crystal; symmetry; case; method; remark; Fermi contact hyperfine parameter a of ¹¹⁵In [MHz]; ¹¹⁵In anisotropic HF coupling A_aniso (A∥ = A_iso + 2A_aniso) [MHz]
monoclinic Ga1 In1 O4 Zn1; P2/m; N interstitial (N_i), Ga and Zn ordered in rows, charge +2, spin 1/2, about Cs symmetry, nucleus: In with 6 O at 2.11 to 2.23 Å, 4.46 Å from the atom with the most spin, mean of 2 alike; PBEsol on HSE06 geometries; the isotropic part lacks core polarization; 8.63; 0.65
bixbyite In2O3; Ia-3; missing In atom (V_In), charge 0, spin 1/2, on the In site with 6 O at a mean 2.19 Å, about C2 symmetry, nucleus: In with 5 O at 2.05 to 2.21 Å, 3.16 Å from the atom with the most spin, mean of 2 alike; hybrid DFT (HSE06); the isotropic part lacks core polarization; -7.19; 0.36
zinc-blende InP; -; missing In atom (V_In), charge -1, spin 1, about C2v symmetry, nucleus: In with 4 P at 2.55 to 2.57 Å, 2.56 Å from the atom with the most spin, mean of 6 alike; PBEsol on HSE06 geometries; "a lower, rearranged state exists; the ground state is unsure; the isotropic part lacks core polarization"; -34.1; 1.55